Calculated properties

At the r2SCAN meta-GGA level, a Ga dopant on a Co site (GaCo) (6-fold site) in pentlandite nonacobalt octasulfide (1/18 substitution) shows a cell length a of 9.846 angstrom, an avg. dopant–NN distance (6 neighbors) of 2.471 angstrom and a ΔV_atom/V_atom of 4.019 %.